First-principles data

Crystal	Space group	Theory	Bulk modulus B_0 [GPa]
monoclinic V₁₂O₂₉	C2/m	r2SCAN+U	81
cubic Li₆FeH₈	Fm3̄m	r2SCAN	42
BaPd5Si2	Immm	r2SCAN	95
tetragonal Rb₃Au₂Br	I4/mmm	r2SCAN	12
monoclinic InGa₇N₈	Cm	r2SCAN	187
Bi2NiMnO6	P21/c	r2SCAN	157
WO(PO4)	C2/c	r2SCAN+U	80
HfWN2	Pnma	r2SCAN	320
tetragonal CsNaCdS₂	I4̄m2	r2SCAN	24
tetragonal NiCd₃	P4₂/mnm	r2SCAN	76
β-magnesium molybdate	-	r2SCAN	94
monoclinic MnGa₆	P2₁/m	r2SCAN	60